First-principles data

At the DFT (r2SCAN) level, orthorhombic Fe1 Na1 Se2 in No. 70 shows a formation enthalpy of -0.8 eV atom⁻¹.
At the DFT (r2SCAN) level, trigonal Hf2 N1 Sc1 in No. 156 shows a formation enthalpy of -1.1 eV atom⁻¹.